DFT results

Calculations on SnSi11 in R3 (+1.5% biaxial strain in the (0001) plane) with LDA yield a lattice parameter a of 6.787 Å, a c of 19.07 Å, a density of 2.801 g/cm3, an average distance from each atom to its closest neighbor of 2.369 Å, a minimum first-shell distance around Sn of 2.537 Å and a longest center-to-vertex distance in the Sn coordination polyhedron of 2.554 Å. Calculations on Mo4S7Se in No. 8 (+1.5% uniaxial strain along [010]) with PBE+D3(BJ) yield a strain energy of 2.330 meV per atom and a uniaxial stress σ (positive in tension) of 2.970 GPa. With r²SCAN, we obtain for SrHfO3 in P4/mbm (+0.75% uniaxial strain along [110]) a mean transverse normal strain of -0.126 %. Calculations on SnGe2O6 in No. 5 (+2% biaxial strain in the (010) plane) with MACE-MPA-0 (machine-learned potential) yield a strain energy of 2.524 meV per atom and a mean biaxial stress (tension positive) of 1.255 GPa. Calculations on Al2FeO4 in No. 227 (+1.5% biaxial strain in the (001) plane) with GGA-PBEsol (remark: doubtful: the average over energy may be far from the value at the Fermi level itself, and can even change the other way) yield a density of states within about 0.4 eV of the Fermi energy of 0.395 states/eV per atom. With GGA-PBEsol, we obtain for TiHfSrBaO6 in No. 123 (remark: doubtful) a hole effective mass mh* harmonically averaged over directions of 1.258 mₑ. Calculations on LuIn2GaO6 in R3 with r²SCAN yield a cell volume per atom of 12 Å³ per atom. Calculations on In2AsSb in No. 115 (-1.5% biaxial strain in the (100) plane) with r²SCAN yield a strain energy of 4.279 meV per atom and a mean biaxial stress (tension positive) of -1.469 GPa. With LDA, we obtain for GaAlAs2 in P3m1 (at 20 GPa) a calculated lowest direct bandgap of 1.546 eV. Calculations on ZrTi5N6 in C2/m with SevenNet-0 (machine-learned potential) yield a cell volume per atom of 10 Å³ per atom. With PET-OMAD-S+D3(BJ) (machine-learned potential), we obtain for GaN (+2.4% biaxial strain in the (10-10) plane) a frequency of the lowest Γ-point optical mode (negative values denote imaginary frequencies) of 129.8 cm-1. Calculations on HfTiCN in No. 160 with r²SCAN yield a density of states within about 0.2 eV of the Fermi energy of 0.294 states/eV per atom and a mean Fermi velocity ⟨vF⟩ of 6.783 10⁵ m/s. With PET-OMat-S (machine-learned potential), we obtain for Ga2NP in No. 156 (-3% biaxial strain in the (0001) plane) a strain energy of 19.36 meV per atom and a mean biaxial stress (tension positive) of -6.486 GPa. Calculations on Na2H4NiSe2O10 in No. 2 (-2% biaxial strain in the (100) plane) with r²SCAN0 yield a net magnetic moment μ of 0.1 Bohr magnetons per atom. With r²SCAN, we obtain for a sheet of NbS2 a density of states within about 0.2 eV of the Fermi energy of 0.601 states/eV per atom. Calculations on In5NAs4 in No. 160 with MACE-MPA-0 (machine-learned potential) yield an E_f of -0.1 eV atom⁻¹.